## SnGe (I-4m2), +1.2% uniaxial strain along [110]
PBE results
mean lateral strain ε_lat: -0.302 %

## PdAuAg6 (No. 123), -1% strain applied along the [001] axis
r2SCAN results
mean lateral strain ε_lat: 0.451 %